Simulation summary

According to HSE, the (010) surface of SrRh2B2 (space group Fddd) (7.0 Å film) has a workfunction of 3.75 eV.